First-principles data

We ran r2SCAN+rVV10 on Zn-Hf co-doped wurtzite AlN with 8.33% Zn and 8.33% Hf on the cation sites ((0001)-oriented film at -3% biaxial strain, single Al$_{40}$Zn$_{4}$Hf$_{4}$N$_{48}$ special quasirandom structure, lowest unconstrained polarization-switching path found for 48 formula units) (remark: not checked against measurements) and found that its switching barrier E$_{b}$ is 97.2 meV per formula unit. We ran HSE06 on r2SCAN+rVV10 geometries on polar orthorhombic (Pca21) HfO2 with Gd on 6.25% of the cation sites and compensating vacancies on 1.56% of the O sites ((111) film at +2% biaxial strain, one quasi-random Hf30Gd2O63 cell, lowest unconstrained path found for polarization reversal in 32 formula units) (remark: not checked against measurements) and found that its switching barrier E$_{b}$ is 42.2 meV per formula unit. When Li-Hf co-doped wurtzite GaN with 2.08% Li and 4.17% Hf on the cation sites (fully relaxed, one Ga$_{45}$Hf$_{2}$LiN$_{48}$ SQS, lowest unconstrained polarization switching pathway found for 48 f.u.) is calculated with LDA (remark: not checked against measurements), the switching barrier E$_{b}$ is 111.3 meV per formula unit. We ran LDA on Ca-Ti co-doped wurtzite AlN with 8.33% Ca and 8.33% Ti on the cation sites ((0001) film, -3% biaxial strain, Al$_{40}$Ca$_{4}$Ti$_{4}$N$_{48}$ SQS cell, homogeneous polarization switching via the h-BN-like structure) (remark: not checked against measurements) and found that its switching barrier E$_{b}$ is 580.0 meV per formula unit, its energy difference between the reversed and initial states at fixed dopant positions is 12.6 meV per formula unit and its half the switched polarization along c is 143.4 μC/cm². When wurtzite Al0.75Sc0.25N with Ca on 4.17% of the cation sites and Hf on 4.17% of the cation sites (stress-free, one quasi-random Al32Sc12Hf2Ca2N48 cell, lowest unconstrained path found for polarization reversal in 48 formula units) is calculated with r²SCAN (remark: not checked against measurements), the switching barrier E$_{b}$ is 64.7 meV per formula unit. When wurtzite BeO with Zn on 4.17% of the cation sites (stress-free, one quasi-random Be46Zn2O48 cell, uniform polarization reversal through the layered hexagonal structure) is calculated with HSE06 on r2SCAN+rVV10 geometries (remark: not checked against measurements), the switching barrier E$_{b}$ is 255.9 meV per formula unit. We ran GGA-PBEsol on Ca-Ti co-doped wurtzite GaN with 16.7% Ca and 16.7% Ti on the cation sites ((0001)-oriented film at +2% biaxial strain, single Ga$_{32}$Ca$_{8}$Ti$_{8}$N$_{48}$ special quasirandom structure, lowest unconstrained polarization-switching path found for 48 formula units) (remark: not checked against measurements) and found that its switching barrier E$_{b}$ is 69.1 meV per formula unit. We ran r2SCAN+rVV10 on Ca-Si co-doped wurtzite GaN with 16.7% Ca and 16.7% Si on the cation sites ((0001) film, 0% biaxial strain, Ga$_{32}$Ca$_{8}$Si$_{8}$N$_{48}$ SQS cell, homogeneous polarization switching via the h-BN-like structure) (remark: not checked against measurements) and found that its switching barrier E$_{b}$ is 507.4 meV per formula unit, its energy difference between the reversed and initial states at fixed dopant positions is -2.0 meV per formula unit and its half the switched polarization along c is 127.4 μC/cm². We ran r²SCAN on polar orthorhombic (Pca21) HfO$_{2}$ with Ti on 6.25% of the cation sites ((001)-oriented film at 0% biaxial strain, single Hf$_{30}$Ti$_{2}$O$_{64}$ special quasirandom structure, lowest unconstrained polarization-switching path found for 32 formula units) (remark: not checked against measurements) and found that its switching barrier E$_{b}$ is 36.8 meV per formula unit. When Mg-W co-doped wurtzite GaN with 25% Mg and 8.33% W on the cation sites (fully relaxed, one Ga$_{32}$Mg$_{12}$W$_{4}$N$_{48}$ SQS, lowest unconstrained polarization switching pathway found for 48 f.u.) is calculated with r2SCAN+rVV10 (remark: not checked against measurements), the switching barrier E$_{b}$ is 109.2 meV per formula unit. When HfO$_{2}$:(La,Ta) in the polar Pca2₁ phase, on 6.25% and 6.25% of cation sites respectively ((001) film with ε$_{xx}$ = ε$_{yy}$ = -2% in the film plane, one Hf$_{28}$La$_{2}$Ta$_{2}$O$_{64}$ SQS supercell, homogeneous reversal, former spacer layers carrying the polarization afterwards and former polar layers acting as spacers) is calculated with HSE06 on r2SCAN+rVV10 geometries (remark: not checked against measurements), the switching barrier E$_{b}$ is 58.7 meV per formula unit. We ran GGA-PBEsol on polar orthorhombic (Pca21) ZrO$_{2}$ with Ga on 6.25% of the cation sites and compensating vacancies on 1.56% of the O sites ((001) epitaxial film, biaxial strain of -3%, alloy modelled by one Zr$_{30}$Ga$_{2}$O$_{63}$ SQS, spatially uniform switching by oxygen transit through the metal planes, via Pbcm) (remark: not checked against measurements) and found that its switching barrier E$_{b}$ is 89.5 meV per formula unit, its energy difference between the reversed and initial states at fixed dopant positions is 11.7 meV per formula unit and its half the switched polarization along c is 69.3 μC/cm².